DFT results

We ran r²SCAN molecular dynamics on one impact of a neutral 5 eV F atom on initially clean buckled-dimer Si(100)-p(2×2) with 13.5 F atoms added per nm² (θ = 0°, impact point 0.1 Å from the uppermost Si atom, impact parameters 1.30 Å and 1.50 Å to two F atoms at +0.8 Å and +0.6 Å relative to the top, T_s = 0 K) (remark: not checked against measurements; one trajectory, not a mean) and found that its relaxed F depth below the highest host atom (negative above), for the F that stays is -1.0 angstrom and its number of the slab's bonds left broken between the atoms that remain, after relaxing is 0.00.